formula & symmetry & case & functional & 900 K Seebeck coefficient when doped to 1e+18 carriers per cubic centimeter [μV/K] & 900 K Seebeck coefficient when doped to 1e+19 carriers per cubic centimeter [μV/K] & 900 K Seebeck coefficient when doped to 1e+20 carriers per cubic centimeter [μV/K] & 900 K Seebeck coefficient when doped to 1e+21 carriers per cubic centimeter [μV/K] \\
\hline
Ag1 Au1 Cl4 & C2/c & holes & HSE06+SOC & 785 & 587 & 390 & 200 \\